Simulation summary

compound; symmetry; system; theory; CBM effective mass [m0]
YSc2In2N5; R3m; -; r2SCAN; 0.58
CdZn5S6 (cadmium zinc sulfide); P3m1; under an applied pressure of 1.5 GPa; PBE+D3(BJ); 0.19